First-principles data

At the r²SCAN level, Ga2S3 (gallium sesquisulfide) (C2/m, No. 12) shows a density of 4.02 g/cm³, an energy above competing phases of 109 meV/atom and a cohesive energy of 3.61 eV/atom. As measured, Ga2S3 (Cc) has a cohesive energy of 3.92 eV per atom (heats of formation). As measured, Ga2S3 (β) has a density of 3.63 g/cm³ (300 K).

According to PBE, KCa2IO6 (P-31m, No. 162) has a density of 2.82 g/cm³ and a cohesive energy of 4.21 eV/atom.

At the PBE level, LiV2F6 (P42/mnm, No. 136) shows a density of 3.55 g/cm³, an energy above competing phases of -14 meV/atom, a cohesive energy of 4.95 eV/atom and a states at Fermi level of 0.49 per eV per atom.

At the r²SCAN+rVV10 level, PaSbTe (P4/nmm, No. 129) (without spin polarization) shows a density of 9.63 g/cm³, a cohesive energy of 4.85 eV/atom and a states at Fermi level of 2.027 per eV per atom.

At the r²SCAN level, YNi2In (Pmma, No. 51) shows a density of 7.56 g/cm³, an energy above competing phases of -12 meV/atom, a cohesive energy of 4.42 eV/atom and a states at Fermi level of 0.69 per eV per atom.

According to PBE, NaNdSe2 (R-3m) has a density of 4.85 g/cm³.

At the r²SCAN level, KTaSe3 (Pna21, No. 33) shows a density of 5.33 g/cm³, an energy above competing phases of -18 meV/atom and a cohesive energy of 4.39 eV/atom.

At the r²SCAN level, RbKS (P-43m) shows a density of 2.38 g/cm³, an energy above competing phases of 13 meV/atom and a cohesive energy of 2.75 eV/atom.

At the r²SCAN+rVV10 level, Cr3COF3 (Imm2) shows a density of 4.70 g/cm³, an energy above competing phases of 183 meV/atom and a cohesive energy of 4.97 eV/atom.

According to r²SCAN, Li2B2O3F2 (P21) has a density of 2.64 g/cm³, an energy above competing phases of 77 meV/atom and a cohesive energy of 5.62 eV/atom.

According to r²SCAN, MoMn2FeB4 (Pm, No. 6) has a density of 7.03 g/cm³, a cohesive energy of 5.59 eV/atom and a states at Fermi level of 0.386 per eV per atom.

According to PBE, Li2MgMnF6 (R3, No. 146) has a density of 3.12 g/cm³, an energy above competing phases of 18 meV/atom and a cohesive energy of 4.48 eV/atom.

At the r²SCAN+rVV10 level, GeCl4 (P21/c) shows a density of 2.53 g/cm³, an energy above competing phases of -336 meV/atom and a cohesive energy of 3.02 eV/atom.

According to r²SCAN+D4, ZrNCl (zirconium chloronitride) (P3m1, No. 156) has a density of 4.11 g/cm³ and an energy above competing phases of 270 meV/atom.

According to r²SCAN+D4, alpha-MoCl3 (C2/m) (no spin) has a density of 3.78 g/cm³. Experimentally, MoCl3 (α, C2/m) has a density of 3.74 g/cm³.

At the r²SCAN level, K2Mn3S4 (Ibam, No. 72) shows a density of 2.76 g/cm³ and a cohesive energy of 3.77 eV/atom. In experiments on K2Mn3S4 (orthorhombic), the density is 2.85 g/cm³ (single crystal, pycnometry).

At the r²SCAN+rVV10 level, AgBiS2 (silver bismuth disulfide) (R-3m, No. 166) shows a density of 7.24 g/cm³, an energy above competing phases of -3 meV/atom and a cohesive energy of 3.30 eV/atom. Measurements on AgBiS2 (room-temperature phase, hexagonal, P-3m1) find a density of 6.94 g/cm³ (298 K, X-ray).

According to r²SCAN+rVV10, KAuSe (Cmcm, No. 63) has a density of 6.11 g/cm³, an energy above competing phases of -23 meV/atom and a cohesive energy of 3.28 eV/atom.

At the r²SCAN level, ZnCrS2 (Pm, No. 6) shows a density of 3.77 g/cm³, an energy above competing phases of 161 meV/atom, a cohesive energy of 3.51 eV/atom and a states at Fermi level of 0.22 per eV per atom.

According to r²SCAN+rVV10, pyrargyrite Ag3SbS3 (R3c) has a density of 6.26 g/cm³, an energy above competing phases of 121 meV/atom and a cohesive energy of 3.17 eV/atom. When it is measured, the density is 5.85 g/cm³ (pyrargyrite, pure mineral).

According to r²SCAN+rVV10, K4Ra2SnAs4 (P61, No. 169) has a density of 4.34 g/cm³, an energy above competing phases of -30 meV/atom and a cohesive energy of 2.89 eV/atom.

At the r²SCAN level, V4NiZnB4 (Pmm2, No. 25) shows a density of 6.44 g/cm³, an energy above competing phases of 106 meV/atom, a cohesive energy of 5.64 eV/atom and a states at Fermi level of 0.55 per eV per atom.

At the r²SCAN level, KNiF5 (P21, No. 4) shows a density of 3.47 g/cm³, an energy above competing phases of -30 meV/atom and a cohesive energy of 3.61 eV/atom.

At the r²SCAN+rVV10 level, ordered HfBr1.5Cl1.5 (Amm2, No. 38) shows a density of 5.18 g/cm³, an energy above competing phases of 30 meV/atom and a cohesive energy of 4.47 eV/atom.